Calculated properties

PtAu2In (space group P4/mmm) | HISS | near-Fermi-level density of states (DOS, window half-width ≈ 0.2 eV): 0.346 states/eV per atom | average band velocity magnitude at E_F: 9.101 10⁵ m/s
BaPdSb2 (space group Cmcm) | r2SCAN (remark: doubtful) | near-Fermi-level density of states (DOS, window half-width ≈ 0.2 eV): 0.300 states/eV per atom
AgAuIn2 (space group P-3m1), on the lattice of PdAuIn2 | PBEsol | near-Fermi-level density of states (DOS, window half-width ≈ 0.2 eV): 0.394 states/eV per atom | average band velocity magnitude at E_F: 10.72 10⁵ m/s | polarization-averaged intraband plasma energy: 8.162 eV | free-carrier plasma energy in the ab plane: 8.522 eV | intraband plasma energy for polarisation parallel to the c axis: 7.389 eV | (ρλ)_avg over directions: 8.797 10⁻¹⁶ Ω m²
Mo2IrNi (space group I4/mmm) | PBEsol | near-Fermi-level density of states (DOS, window half-width ≈ 0.2 eV): 0.949 states/eV per atom | average band velocity magnitude at E_F: 3.297 10⁵ m/s | arithmetic mean of the Voigt and Reuss shear moduli: 131.2 GPa | VRH Young's modulus: 343.4 GPa | single-crystal elastic constant C11: 384.7 GPa | single-crystal elastic constant C12: 268.7 GPa
AgCu3In2 (space group P3m1) | SCAN | near-Fermi-level density of states (DOS, window half-width ≈ 0.2 eV): 0.310 states/eV per atom
TiFeCoIn (space group F-43m) | PBEsol | near-Fermi-level density of states (DOS, window half-width ≈ 0.2 eV): 0.313 states/eV per atom | average band velocity magnitude at E_F: 2.184 10⁵ m/s | arithmetic mean of the Voigt and Reuss shear moduli: 94.55 GPa | VRH Young's modulus: 243.2 GPa | single-crystal elastic constant C11: 304.8 GPa | single-crystal elastic constant C12: 132.2 GPa
NbW (space group Cmmm) | OFR2 | near-Fermi-level density of states (DOS, window half-width ≈ 0.2 eV): 0.646 states/eV per atom | average band velocity magnitude at E_F: 7.265 10⁵ m/s | polarization-averaged intraband plasma energy: 8.041 eV | (ρλ)_avg over directions: 6.744 10⁻¹⁶ Ω m²
Mn4Pd3Ni (space group P4/mmm) | HSE06 | near-Fermi-level density of states (DOS, window half-width ≈ 0.2 eV): 0.225 states/eV per atom | spin polarization near E_F: -5.15 % | maximum atom-resolved spin moment: 4.447 μB
ε-Au3In | HSE06 | near-Fermi-level density of states (DOS, window half-width ≈ 0.2 eV): 0.265 states/eV per atom
Nb2Ni3Co (space group R-3m), pressure: 5 GPa | r2SCAN | near-Fermi-level density of states (DOS, window half-width ≈ 0.2 eV): 1.454 states/eV per atom
V3S4Se2 (space group P3m1) | SOGGA11 | near-Fermi-level density of states (DOS, window half-width ≈ 0.2 eV): 0.728 states/eV per atom | spin polarization near E_F: 8.11 % | maximum atom-resolved spin moment: 0.503 μB
NiAuIn2 (space group P4/mmm), pressure: 10 GPa | r2SCAN | near-Fermi-level density of states (DOS, window half-width ≈ 0.2 eV): 0.250 states/eV per atom | average band velocity magnitude at E_F: 11.18 10⁵ m/s